Computed values

Task: estimate the r²SCAN+rVV10 result for the ligand transfer F* + AlCl(CH3)2 → Cl* + AlF(CH3)2, which hands Cl to the added Zr atom (originally bonded to 6 F) on β-ZrF₄(100) plus one ZrF₄ formula unit (cell area 1.54 nm²).
Answer: r(Cl–Zr) for the newly formed bond, product 2.35 angstrom